Calculations on Fe2Cs7O8 (space group P21/c) with r2SCAN+U yield a Cs 5p PDOS per atom integrated over occupied states of 5.9, an occupied Cs 5p band center relative to the valence band maximum of -8.57 eV, a Fe 3d PDOS per atom integrated over occupied states of 5.8, an occupied Fe 3d band center relative to the valence band maximum of -5.08 eV, an O 2p PDOS per atom integrated over occupied states of 5.1 and an occupied O 2p band center relative to the valence band maximum of -2.45 eV.
Calculations on Bi2Au2Ag3 (space group C2/m) with DFT (r2SCAN) yield a Bi 6p PDOS per atom integrated over occupied states of 3.4 and an EF-referenced center of mass of the occupied Bi 6p partial DOS of -3.29 eV.
Calculations on AuPtAgF6 (space group P-31c) with DFT (r2SCAN) yield an Ag 4d PDOS per atom integrated over occupied states of 9.9, an occupied Ag 4d band center relative to the valence band maximum of -1.21 eV, a Pt 5d PDOS per atom integrated over occupied states of 7.4, an occupied Pt 5d band center relative to the valence band maximum of -4.13 eV, an Au 5d PDOS per atom integrated over occupied states of 9.8 and an occupied Au 5d band center relative to the valence band maximum of -0.96 eV.
With r2SCAN+rVV10, we obtain for Cd3CaCs4Cl12 (space group Im-3m) a Cs 5p PDOS per atom integrated over occupied states of 6.0, an occupied Cs 5p band center relative to the valence band maximum of -5.99 eV, a Cd 4d PDOS per atom integrated over occupied states of 10, an occupied Cd 4d band center relative to the valence band maximum of -6.67 eV, a Cl 3p PDOS per atom integrated over occupied states of 5.7 and an occupied Cl 3p band center relative to the valence band maximum of -1.27 eV.
Calculations on GaCr2N (space group P63/mmc) with DFT (r2SCAN) yield a Cr 3d PDOS per atom integrated over occupied states of 4.8, an EF-referenced center of mass of the occupied Cr 3d partial DOS of -2.79 eV, a Ga 4s PDOS per atom integrated over occupied states of 1.1, an EF-referenced center of mass of the occupied Ga 4s partial DOS of -7.08 eV, a Ga 4p PDOS per atom integrated over occupied states of 2.3 and an EF-referenced center of mass of the occupied Ga 4p partial DOS of -3.97 eV.
Calculations on AuMn2Ti3 (space group P4/mmm) with DFT (r2SCAN) yield a Ti 3d PDOS per atom integrated over occupied states of 2.9, an EF-referenced center of mass of the occupied Ti 3d partial DOS of -1.72 eV, a Mn 3d PDOS per atom integrated over occupied states of 5.8, an EF-referenced center of mass of the occupied Mn 3d partial DOS of -2.23 eV, an Au 5d PDOS per atom integrated over occupied states of 9.6 and an EF-referenced center of mass of the occupied Au 5d partial DOS of -5.32 eV.
Calculations on Au3Cs6ClF2 (space group C2/m) with r2SCAN+rVV10 yield a F 2p PDOS per atom integrated over occupied states of 5.8 and an occupied F 2p band center relative to the valence band maximum of -3.62 eV.
Calculations on Ba6P3ICl2 (space group C2/m) with r2SCAN+rVV10 yield a Ba 5p PDOS per atom integrated over occupied states of 6.0, an occupied Ba 5p band center relative to the valence band maximum of -12.77 eV, a P 3p PDOS per atom integrated over occupied states of 5.0, an occupied P 3p band center relative to the valence band maximum of -0.34 eV, an I 5p PDOS per atom integrated over occupied states of 5.7 and an occupied I 5p band center relative to the valence band maximum of -3.74 eV.
With DFT (r2SCAN), we obtain for Ga2IrSc6 (space group Immm) a Ga 4p PDOS per atom integrated over occupied states of 2.7 and an EF-referenced center of mass of the occupied Ga 4p partial DOS of -2.13 eV.
With DFT (r2SCAN), we obtain for Sn2MgLa2 (space group P4/mbm) a La 5d PDOS per atom integrated over occupied states of 2.3, an EF-referenced center of mass of the occupied La 5d partial DOS of -1.68 eV, a La 4f PDOS per atom integrated over occupied states of 0.1, an EF-referenced center of mass of the occupied La 4f partial DOS of -1.28 eV, a Sn 5s PDOS per atom integrated over occupied states of 1.4 and an EF-referenced center of mass of the occupied Sn 5s partial DOS of -7.31 eV.
Calculations on Nb4InC2O (space group P-6m2) with DFT (r2SCAN) yield a C 2p PDOS per atom integrated over occupied states of 3.2, an EF-referenced center of mass of the occupied C 2p partial DOS of -5.10 eV, an O 2p PDOS per atom integrated over occupied states of 4.9 and an EF-referenced center of mass of the occupied O 2p partial DOS of -6.71 eV.
Calculations on Pt2Pd3Sc4 (space group C2/m) with DFT (r2SCAN) yield a Sc 3d PDOS per atom integrated over occupied states of 1.8, an EF-referenced center of mass of the occupied Sc 3d partial DOS of -2.71 eV, a Pd 4d PDOS per atom integrated over occupied states of 9.3, an EF-referenced center of mass of the occupied Pd 4d partial DOS of -3.33 eV, a Pt 5d PDOS per atom integrated over occupied states of 9.0 and an EF-referenced center of mass of the occupied Pt 5d partial DOS of -3.83 eV.
Calculations on Pt7MnY2P3 (space group I-4m2) with DFT (r2SCAN) yield an Y 4d PDOS per atom integrated over occupied states of 2.1, an EF-referenced center of mass of the occupied Y 4d partial DOS of -3.69 eV, a Mn 3d PDOS per atom integrated over occupied states of 5.4, an EF-referenced center of mass of the occupied Mn 3d partial DOS of -3.19 eV, a Pt 5d PDOS per atom integrated over occupied states of 8.9 and an EF-referenced center of mass of the occupied Pt 5d partial DOS of -4.05 eV.
Calculations on Bi2Na8Se (space group Immm) with r2SCAN+rVV10 yield a Bi 6s PDOS per atom integrated over occupied states of 1.8, an occupied Bi 6s band center relative to the valence band maximum of -9.68 eV, a Bi 6p PDOS per atom integrated over occupied states of 4.7, an occupied Bi 6p band center relative to the valence band maximum of -1.06 eV, a Se 4p PDOS per atom integrated over occupied states of 5.3 and an occupied Se 4p band center relative to the valence band maximum of -2.62 eV.
Calculations on In2IrLa6 (space group P-62m) with DFT (r2SCAN) yield an In 5s PDOS per atom integrated over occupied states of 1.2, an EF-referenced center of mass of the occupied In 5s partial DOS of -5.19 eV, an In 5p PDOS per atom integrated over occupied states of 2.1 and an EF-referenced center of mass of the occupied In 5p partial DOS of -1.18 eV.
With r2SCAN+rVV10, we obtain for C11H8N2OPbS (space group P-1) a S 3p PDOS per atom integrated over occupied states of 4.3 and an occupied S 3p band center relative to the valence band maximum of -2.39 eV.
Calculations on La2Rh3AlSi4 (space group P-4m2) with DFT (r2SCAN) yield a La 5d PDOS per atom integrated over occupied states of 2.2, an EF-referenced center of mass of the occupied La 5d partial DOS of -2.65 eV, a La 4f PDOS per atom integrated over occupied states of 0.2, an EF-referenced center of mass of the occupied La 4f partial DOS of -1.87 eV, a Rh 4d PDOS per atom integrated over occupied states of 8.4 and an EF-referenced center of mass of the occupied Rh 4d partial DOS of -2.79 eV.
Calculations on YSr3Se4 (space group Cmmm) with r2SCAN+rVV10 yield an Y 4d PDOS per atom integrated over occupied states of 2.0, a Se 4p PDOS per atom integrated over occupied states of 5.2 and an EF-referenced center of mass of the occupied Se 4p partial DOS of -4.37 eV.
Calculations on half-Heusler TiNiPb (space group F-43m) with DFT (r2SCAN) yield a Pb 6p PDOS per atom integrated over occupied states of 3.2 and an occupied Pb 6p band center relative to the valence band maximum of -2.74 eV.
With r2SCAN+rVV10, we obtain for C16H20Br4CdN6O8 (space group P-1) a Cd 4d PDOS per atom integrated over occupied states of 10, an occupied Cd 4d band center relative to the valence band maximum of -6.12 eV, a C 2p PDOS per atom integrated over occupied states of 2.6, an occupied C 2p band center relative to the valence band maximum of -5.12 eV, an O 2p PDOS per atom integrated over occupied states of 4.9 and an occupied O 2p band center relative to the valence band maximum of -3.46 eV.
Calculations on Ti4LuCa3O12 (space group Pm) with r2SCAN+U yield a Lu 5d PDOS per atom integrated over occupied states of 1.1, an EF-referenced center of mass of the occupied Lu 5d partial DOS of -6.08 eV, a Lu 4f PDOS per atom integrated over occupied states of 14, an EF-referenced center of mass of the occupied Lu 4f partial DOS of -5.37 eV, a Ti 3d PDOS per atom integrated over occupied states of 2.0 and an EF-referenced center of mass of the occupied Ti 3d partial DOS of -5.99 eV.
Calculations on Ba3InGa3 (space group C2/m) with DFT (r2SCAN) yield a Ba 5p PDOS per atom integrated over occupied states of 5.9, an EF-referenced center of mass of the occupied Ba 5p partial DOS of -14.06 eV, an In 5s PDOS per atom integrated over occupied states of 1.3, an EF-referenced center of mass of the occupied In 5s partial DOS of -5.39 eV, an In 5p PDOS per atom integrated over occupied states of 2.4 and an EF-referenced center of mass of the occupied In 5p partial DOS of -2.28 eV.
With DFT (r2SCAN), we obtain for RuPaLi2O6 (space group R-3) a Pa 6d PDOS per atom integrated over occupied states of 1.6, an occupied Pa 6d band center relative to the valence band maximum of -3.74 eV, a Pa 5f PDOS per atom integrated over occupied states of 1.5, an occupied Pa 5f band center relative to the valence band maximum of -2.34 eV, a Ru 4d PDOS per atom integrated over occupied states of 5.5 and an occupied Ru 4d band center relative to the valence band maximum of -4.19 eV.
With DFT (r2SCAN), we obtain for Y4PdPSe2 (space group P2/m) an Y 4d PDOS per atom integrated over occupied states of 2.0, an EF-referenced center of mass of the occupied Y 4d partial DOS of -3.00 eV, a Pd 4d PDOS per atom integrated over occupied states of 9.3, an EF-referenced center of mass of the occupied Pd 4d partial DOS of -3.58 eV, a P 3p PDOS per atom integrated over occupied states of 4.0 and an EF-referenced center of mass of the occupied P 3p partial DOS of -3.14 eV.
With DFT (r2SCAN), we obtain for TiIr2Si (space group Cmcm) an Ir 5d PDOS per atom integrated over occupied states of 8.0, an EF-referenced center of mass of the occupied Ir 5d partial DOS of -3.92 eV, a Ti 3d PDOS per atom integrated over occupied states of 2.8, an EF-referenced center of mass of the occupied Ti 3d partial DOS of -3.00 eV, a Si 3p PDOS per atom integrated over occupied states of 2.9 and an EF-referenced center of mass of the occupied Si 3p partial DOS of -5.47 eV.
With r2SCAN+rVV10, we obtain for barium ditelluride (space group Pnma) a Ba 5p PDOS per atom integrated over occupied states of 6.0, an occupied Ba 5p band center relative to the valence band maximum of -13.06 eV, a Te 5s PDOS per atom integrated over occupied states of 1.9, an occupied Te 5s band center relative to the valence band maximum of -10.45 eV, a Te 5p PDOS per atom integrated over occupied states of 4.7 and an occupied Te 5p band center relative to the valence band maximum of -2.04 eV.
With DFT (r2SCAN), we obtain for AmRbO2 (space group P63/mmc) an O 2p PDOS per atom integrated over occupied states of 4.9 and an EF-referenced center of mass of the occupied O 2p partial DOS of -4.10 eV.
Calculations on CoAgAsO4 (space group I-4) with r2SCAN+U yield an As 4p PDOS per atom integrated over occupied states of 1.2, an occupied As 4p band center relative to the valence band maximum of -5.88 eV, an O 2p PDOS per atom integrated over occupied states of 5.1 and an occupied O 2p band center relative to the valence band maximum of -3.72 eV.
Calculations on Ca2LaMoO6 (space group P-1) with r2SCAN+U yield an O 2p PDOS per atom integrated over occupied states of 5.0 and an occupied O 2p band center relative to the valence band maximum of -3.24 eV.
With DFT (r2SCAN), we obtain for Ag2MgCa (space group R-3m) an Ag 4d PDOS per atom integrated over occupied states of 9.9 and an EF-referenced center of mass of the occupied Ag 4d partial DOS of -5.17 eV.
With DFT (r2SCAN), we obtain for ScAgGa2 (space group Cmcm) a Ga 4p PDOS per atom integrated over occupied states of 2.5 and an EF-referenced center of mass of the occupied Ga 4p partial DOS of -3.35 eV.
Calculations on Bi2SrBa2 (space group P4/mbm) with r2SCAN+rVV10 yield a Ba 5p PDOS per atom integrated over occupied states of 6.0, an EF-referenced center of mass of the occupied Ba 5p partial DOS of -13.75 eV, a Bi 6s PDOS per atom integrated over occupied states of 1.9, an EF-referenced center of mass of the occupied Bi 6s partial DOS of -9.82 eV, a Bi 6p PDOS per atom integrated over occupied states of 4.8 and an EF-referenced center of mass of the occupied Bi 6p partial DOS of -1.30 eV.